Computed values

Within PBE+D3(BJ), W₃NbS₇Se (space group #8) (uniaxial ε_[100] = +2%, ε⊥ = 0) is found to have a mean distance to the closest neighbouring atom of 2.425 Å, a shortest W–neighbor distance in the first coordination shell of 2.408 Å and a first-shell W bond distance (max.) of 2.544 Å.

GaIn₄P₃Sb₂ (space group #160) (under biaxial strain of +1.5% in the (0001) plane, other dimensions fixed) was studied in DFT-PBEsol, where its mean distance to the closest neighbouring atom equals 2.595 Å, its shortest Sb–neighbor distance in the first coordination shell equals 2.660 Å and its first-shell Sb bond distance (max.) equals 2.831 Å.

ZrSr₂O₄ (space group #55) (under biaxial strain of +1% in the (010) plane, other dimensions fixed) was studied in DFT-PBE, where its mean distance to the closest neighbouring atom equals 2.246 Å, its shortest Sr–neighbor distance in the first coordination shell equals 2.522 Å and its first-shell Sr bond distance (max.) equals 2.972 Å.

Within DFT-PBEsol, GaInSc₂O₆ (space group #146) (under biaxial strain of -3.6% in the (0001) plane, other dimensions fixed) is found to have a mean distance to the closest neighbouring atom of 1.967 Å, a shortest O–neighbor distance in the first coordination shell of 1.913 Å and a first-shell O bond distance (max.) of 2.232 Å.

GeY2Sb2Te7 (space group P3m1) (on the lattice of GeBi2Sb2Te7) was studied in rev-vdW-DF2, where its mean distance to the closest neighbouring atom equals 3.020 Å and its mean bond length between the Y site and its 6 nearest neighbours equals 3.083 Å.

Within DFT-PBEsol, AlGaSc₂N₄ (space group #156) (under biaxial strain of +1.6% in the (0001) plane, other dimensions fixed) is found to have a mean distance to the closest neighbouring atom of 1.991 Å, a shortest N–neighbor distance in the first coordination shell of 1.883 Å and a first-shell N bond distance (max.) of 2.147 Å.

Within DFT-PBEsol, Ni4GeSi3 (space group R3) (+3% biaxial strain in the (0001) plane, other dimensions held) is found to have a mean distance to the closest neighbouring atom of 2.391 Å, a shortest Si–neighbor distance in the first coordination shell of 2.380 Å and a first-shell Si bond distance (max.) of 2.869 Å.

Within DFT-PBEsol, In₂Sb₂SeTe₅ (space group #8) (with the lattice vectors of Bi₂Sb₂SeTe₅) is found to have a mean distance to the closest neighbouring atom of 2.899 Å and a mean bond length between the In site and its 6 nearest neighbours of 3.046 Å.

ZnBeSe₂ (space group #156) ([0001], [112̄0] shear strain component = +1.5%) was studied in DFT-PBE, where its mean distance to the closest neighbouring atom equals 2.307 Å, its shortest Se–neighbor distance in the first coordination shell equals 2.240 Å and its first-shell Se bond distance (max.) equals 2.466 Å.

Within DFT-PBEsol, PdCaH₃ (space group #221) (with the lattice vectors of CaNiH₃) is found to have a mean distance to the closest neighbouring atom of 1.883 Å and a mean bond length between the Pd site and its 6 nearest neighbours of 1.739 Å.

Within DFT-PBE, Ga2BC2 (space group I4/mmm) (remark: doubtful) is found to have a mean distance to the closest neighbouring atom of 1.700 Å and a cell parameter along the c axis of 10.23 Å.

HfWCr₂N₄ (space group #156) (with the lattice vectors of Cr₂WMoN₄) was studied in DFT-PBEsol (remark: doubtful), where its mean distance to the closest neighbouring atom equals 2.052 Å and its mean bond length between the Hf site and its 6 nearest neighbours equals 2.244 Å.